Calculated properties

With optB86b-vdW, we obtain for Ir2CaBP (I4mm, #107) a cell volume per atom of 14.7 Å³ per atom.
Calculations on WSi5C6 (P3m1) with PBEsol yield a cell volume per atom of 10.7 Å³ per atom.
With HSE06, we obtain for KAgZn3O4 (Cm) (+1.6% biaxial strain in the (010) plane) a cell volume per atom of 14.0 Å³ per atom.
Calculations on InAgAu2Co (P3m1, #156) with HSE06 yield a cell volume per atom of 19.3 Å³ per atom.
Calculations on Ni4Cu3Ge2 (P-3m1, #164) with MACE-MPA-0 (machine-learned potential) yield a cell volume per atom of 11.8 Å³ per atom.
With PBEsol, we obtain for InGeGaTe3 (C2, #5) a cell volume per atom of 26.4 Å³ per atom.
With SevenNet-l3i5 (machine-learned potential), we obtain for OsMn2C6As6 (P-31m, #162) a cell volume per atom of 22.0 Å³ per atom.
Calculations on La3KCs2Te3Se3 (P1, #1) with PBEsol yield a cell volume per atom of 37.2 Å³ per atom.